Computed values

When cleavage along the (001) plane of Si2Zr in Cmcm, No. 63 (C49 structure, axes c < a < b, cut between atomic planes 1.83 Å apart, with Zr and Si outermost on both sides) is calculated with DFT-r2SCAN, the traction at a rigid opening displacement of 0.15 Å is 14.9 GPa, the traction at a rigid opening displacement of 0.3 Å is 24.4 GPa, the traction at a rigid opening displacement of 0.45 Å is 29.3 GPa, the traction at a rigid opening displacement of 0.55 Å is 30.2 GPa, the traction at a rigid opening displacement of 0.6 Å is 29.9 GPa and the traction at a rigid opening displacement of 0.8 Å is 25.2 GPa. When cleavage along the (01-11) plane of O2Si in P3121, No. 152 (α-quartz structure, cut between atomic planes 0.94 Å apart, with O outermost on both sides) is calculated with DFT-r2SCAN (remark: the indices depend on the axes' setting, which may be turned 180° about c from the usual one), the traction at a rigid opening displacement of 0.15 Å is 30.1 GPa, the traction at a rigid opening displacement of 0.3 Å is 42.4 GPa, the traction at a rigid opening displacement of 0.45 Å is 45.4 GPa, the traction at a rigid opening displacement of 0.6 Å is 43.7 GPa, the traction at a rigid opening displacement of 0.8 Å is 38.3 GPa and the traction at a rigid opening displacement of 1.05 Å is 30.4 GPa. We ran DFT-r2SCAN on cleavage through a sheet of Ir on Mo sites in the (001) plane of MoSi2 in I4/mmm (C11b structure, 2.44 Ir per nm² or 1 per 4 primitive cells of the plane, neutral cell, cut between atomic planes 1.33 Å apart, with Si outermost on both sides) and found that its traction at a rigid opening displacement of 2.2 Å is 4.42 GPa. When cleavage along the (100) plane of CMo2 in Pbcn, No. 60 (ζ-Fe2N-type structure, axes a < c < b, a cut that shares one atomic plane's atoms between the two sides, with C outermost on both sides) is calculated with DFT-r2SCAN (remark: this cut was chosen for its relaxed work, and a flat one may break fewer bonds), the traction at a rigid opening displacement of 0.15 Å is 24.6 GPa, the traction at a rigid opening displacement of 0.3 Å is 39.5 GPa, the traction at a rigid opening displacement of 0.45 Å is 47.1 GPa, the traction at a rigid opening displacement of 0.6 Å is 49.5 GPa, the traction at a rigid opening displacement of 0.8 Å is 47.3 GPa and the traction at a rigid opening displacement of 1.05 Å is 40.2 GPa. We ran DFT-r2SCAN on cleavage through a sheet of Sc on Al sites in the (01-12) plane of Al2O3 in R-3c (corundum-type structure, 2.05 Sc per nm² or 1 per 2 primitive cells of the plane, neutral cell, cut between atomic planes 1.35 Å apart, with O outermost on both sides) and found that its traction at a rigid opening displacement of 2.2 Å is 3.84 GPa.